Pm-3m SrTiO3(110) on P42/mnm SnO2(110) was studied in r²SCAN+rVV10 with HSE06 band edges, where its ΔE_v (SrTiO3 relative to SnO2) equals 0.927 eV and its ΔE_c (SrTiO3 relative to SnO2) equals 1.41 eV. When the interface of SnO2 with SrTiO3 is measured, the valence band offset is 0.85 eV (SrTiO3's edge is the higher).

Within HSE06 with r²SCAN's spin-orbit shift, YOBr on Mo0.5W0.5S2 is found to have a calculated energy gap of Mo0.5W0.5S2 of 2.05 eV and a calculated energy gap of YOBr of 5.89 eV.

the junction between AlGaP (Al content 37.5%) and AlAsP (P content 37.5%) on AlP(110) was studied in HSE06 + SOC, where its ΔE_c (AlAs0.625P0.375 relative to Al0.375Ga0.625P) equals -0.372 eV, its ΔE_v (Al0.375Ga0.625P relative to AlAs0.625P0.375) equals -0.141 eV, its calculated energy gap of Al0.375Ga0.625P equals 2.23 eV and its calculated energy gap of AlAs0.625P0.375 equals 1.71 eV.

Within r²SCAN+rVV10, a film of ZnGeO3(0001) on rhombohedral MoS2(0001) is found to have an ideal work of separation (W_sep) of 0.516 J m⁻², a shortest interatomic distance across the interface of 2.62 angstrom and a potential step due to the interface dipole of 0.523 eV.

Within r²SCAN+rVV10, a film of monoclinic Al2O3(100) on PdSe2(001) is found to have an ideal work of separation (W_sep) of 0.452 J m⁻², a shortest interatomic distance across the interface of 2.85 angstrom and a potential step due to the interface dipole of 0.171 eV.

Within r²SCAN+rVV10, a film of Pt(110) on cubic La2O3(110) (remark: this method failed a lab check: work of separation) is found to have an ideal work of separation (W_sep) of 1.99 J m⁻².

Co4Rh4Si in I4/mmm was studied in DFT-r2SCAN, where its volume equals 12.5 Å³ per atom.

a film of RbO(011) on ScVO4(101) was studied in r²SCAN+rVV10, where its ideal work of separation (W_sep) equals 0.898 J m⁻², its shortest interatomic distance across the interface equals 2.01 angstrom and its potential step due to the interface dipole equals -2.32 eV.

cubic GeTe(100)/BP(110) was studied in r²SCAN+rVV10 with HSE06 band edges, where its ΔE_v (GeTe relative to BP) equals 0.813 eV and its ΔE_c (GeTe relative to BP) equals -0.856 eV.

a Pd(100) contact on MgTe2O5(110), coincidence cell 2 was studied in r²SCAN+rVV10 with HSE06 band edges (remark: this method failed a lab check: a barrier's change between two metals on one substrate), where its n-type SBH equals 2.37 eV and its p-type SBH equals 0.900 eV.

Within r²SCAN+rVV10, a film of Be(0001) on CuGaS2(101) is found to have a shortest interatomic distance across the interface of 2.09 angstrom and a potential step due to the interface dipole of 0.784 eV.

Within r²SCAN+rVV10 with HSE06 band edges, SrTe(100)/SiGe(110) is found to have a ΔE_v (SrTe relative to SiGe) of -0.869 eV and a ΔE_c (SrTe relative to SiGe) of 0.321 eV.